{"formula": "single Pt atom adsorbed on TiN(111) with a complete O overlayer at the bulk-continuation N sites", "xc": "rev-vdW-DF2", "remark": "the same calculation in r2SCAN+rVV10 missed its lab check on metal adatoms; the adatom is metastable, as it's lower once it enters or rearranges the surface; an idealized termination", "atomic adsorption energy with respect to the isolated atom (negative means binding) [eV]": -1.982}